- CuGaI4 (P-42c, #112): hybrid DFT (HSE06) calculated least direct gap 2.73 eV
- spinel magnesium orthogermanate: hybrid DFT (HSE06) calculated least direct gap 5.22 eV; vs experiment: Mg2GeO4 (spinel, Fd-3m): optical gap = 5.1 eV (film, spectroscopic ellipsometry)